DFT results

[r2SCAN+D3(BJ)-ATM] CaF2 (space group Pnma), neutral N interstitial, 48-atom cell: calculated maximum gap around the Fermi energy = 3.385 eV, calculated E_LUMO − E_HOMO = 1.629 eV; vs experiment: undoped CaF2 (Fm-3m): band gap = 12.1 eV
[PBEsol] K2BeO2 (space group P21/c), point defect Cl_O (next to 1 Be), 1 in 16: substitution energy E_sub = 2.8 eV
[r2SCAN] (110)-oriented Na2HgSe2 surface (space group I4/mmm), 9.0 Å film: ionization potential = 5.3 eV
[optB88-vdW] Sc4BiAs2 (space group P21/m), point defect Sn_Bi, 1 in 4: D(E) averaged from about 0.4 eV below to about 0.4 eV above E_F = 0.667 states/eV per atom